Simulation summary

| Crystal | Space group | System | Functional | Remark | ¹⁷O isotropic hyperfine coupling constant [MHz] | ¹⁷O anisotropic hfi parameter (A∥ − a)/2 [MHz] | Electric quadrupole interaction constant eQV_zz/h of O-17 [MHz] | ∫(ρ↑ − ρ↓) dV over the atom's Voronoi cell [electrons] |
|---|---|---|---|---|---|---|---|---|
| monoclinic hafnia | P21/c | Zr-O pair (Zr_{Hf}–O_{i}), charge -1, spin 1/2, about C1 symmetry, nucleus: O with 2 Hf at 2.04 to 2.14 Å and 1 Zr at 2.06 Å, 2.52 Å from the atom with the most spin | DD-PBE0 on HSE06 geometries | this charge is never the stable one | -7.51 | -5.71 | 0.98 | 0.031 |